Calculated properties

1. GaAlInN₃ in #8: HSE06@PBE calculated band-gap energy 2.27 eV
2. AuInO in #67, pressure: 9 GPa: GGA-PBE calculated band-gap energy 0.00 eV
3. Al₂MgSiO₆ in #164, -1.5% equibiaxial strain in (0001): PBE+D3(BJ) calculated band-gap energy 1.91 eV
4. Sc₇YN₈ in #10, -3% equibiaxial strain in (001): GGA-PBE calculated band-gap energy 0.00 eV